First-principles data

crystal & symmetry & method & result \\
\hline
Ba$_{12}$Pt$_5$Ag & C2/m & r2SCAN+rVV10 & number of electrons in occupied 5p states per Ba atom 6.0; barium 5p band centre (filled states only, Fermi level at zero) -14.24 eV; number of electrons in occupied 5d states per Pt atom 9.5; platinum 5d band centre (filled states only, Fermi level at zero) -3.04 eV; number of electrons in occupied 4d states per Ag atom 9.9; silver 4d band centre (filled states only, Fermi level at zero) -5.30 eV \\
La$_2$Ga$_3$Ge & Fmmm & r2SCAN meta-GGA & number of electrons in occupied 4p states per Ga atom 2.2; gallium 4p band centre (filled states only, Fermi level at zero) -2.74 eV; number of electrons in occupied 4s states per Ge atom 1.2; germanium 4s band centre (filled states only, Fermi level at zero) -9.09 eV; number of electrons in occupied 4p states per Ge atom 2.8; germanium 4p band centre (filled states only, Fermi level at zero) -2.96 eV \\
La$_4$N$_2$SeS$_2$ & C2/m & r2SCAN+rVV10 & number of electrons in occupied 5d states per La atom 1.6; occupied La 5d band center relative to the valence band maximum -2.30 eV; number of electrons in occupied 4f states per La atom 0.2; occupied La 4f band center relative to the valence band maximum -1.14 eV; number of electrons in occupied 2p states per N atom 3.8; occupied N 2p band center relative to the valence band maximum -1.12 eV \\
Pd$_2$Sn$_4$Sb & R$\bar{3}$m & r2SCAN meta-GGA & number of electrons in occupied 5s states per Sb atom 1.7; antimony 5s band centre (filled states only, Fermi level at zero) -9.19 eV; number of electrons in occupied 5p states per Sb atom 3.2; antimony 5p band centre (filled states only, Fermi level at zero) -3.31 eV \\
Tl$_3$SrCd$_2$F$_9$ & P$\bar{3}$m1 & r2SCAN meta-GGA & number of electrons in occupied 6s states per Tl atom 1.9; occupied Tl 6s band center relative to the valence band maximum -1.92 eV; number of electrons in occupied 6p states per Tl atom 0.4; occupied Tl 6p band center relative to the valence band maximum -2.08 eV; number of electrons in occupied 4d states per Cd atom 9.9; occupied Cd 4d band center relative to the valence band maximum -4.93 eV \\
Ti$_3$In$_2$Ga & Cmmm & r2SCAN meta-GGA & number of electrons in occupied 4s states per Ga atom 1.1; gallium 4s band centre (filled states only, Fermi level at zero) -6.78 eV; number of electrons in occupied 4p states per Ga atom 2.5; gallium 4p band centre (filled states only, Fermi level at zero) -3.09 eV \\
ScPd$_2$ZnGa$_2$ & P$\bar{3}$m1 & r2SCAN meta-GGA & number of electrons in occupied 3d states per Sc atom 1.9; scandium 3d band centre (filled states only, Fermi level at zero) -2.16 eV; number of electrons in occupied 4d states per Pd atom 9.3; palladium 4d band centre (filled states only, Fermi level at zero) -3.66 eV; number of electrons in occupied 3d states per Zn atom 10; zinc 3d band centre (filled states only, Fermi level at zero) -7.70 eV \\
IrCuIn$_4$ & P4/mmm & r2SCAN meta-GGA & number of electrons in occupied 5p states per In atom 2.0; indium 5p band centre (filled states only, Fermi level at zero) -3.43 eV \\